First-principles data

| Crystal | Space group | Method | Result |
|---|---|---|---|
| C21H16Cl2O | C2/c, no. 15 | r2SCAN+rVV10 | energy above hull 189 meV/atom; cohesive energy 5.18 eV/atom; density 1.48 g/cm³ |
| Y4RhIr | C2/c, no. 15 | DFT (r2SCAN) | net spin moment (with spin-orbit coupling) 0.59 μB per formula unit |
| Ta2VMn | P4/mmm, no. 123 | DFT (r2SCAN) | states at the Fermi level 0.69 per eV per atom |
| Ba6RhPt2Ag | R3 | DFT (r2SCAN) | field gradient Vzz (Rh) -1.66 ×10²¹ V/m²; field gradient's asymmetry (Rh) 0.00; field gradient Vzz (Ag) -3.32 ×10²¹ V/m²; field gradient's asymmetry (Ag) 0.00 |
| Ba2Ni3Si5 | Ibam, no. 72 | DFT (r2SCAN) | wavelength (dip in reflectance) 440 nm; reflectance (dip in reflectance) 39 % |
| Y3Zn8Ga3 | Immm | DFT (r2SCAN) | interband ε2 (3 eV) 14; interband ε2 (5 eV) 7.5 |
| Ni3IrTe8 | C2/m, no. 12 | r2SCAN+rVV10 | plasma frequency 3.25 eV; rms Fermi velocity 4.72 ×10⁵ m/s; resistivity times mean free path 24.8 ×10⁻¹⁶ Ω m²; lowest plasma frequency 2.88 eV; highest plasma frequency 3.56 eV; resistivity times mean free path along best axis 22.3 ×10⁻¹⁶ Ω m² |
| LaYMo2Si2C | Cm, no. 8 | DFT (r2SCAN) | shear modulus 67.7 GPa; Young's modulus 173 GPa; Poisson ratio 0.28; density 6.24 g/cm³; hydrostatic bulk modulus 131 GPa; universal anisotropy index 0.66 |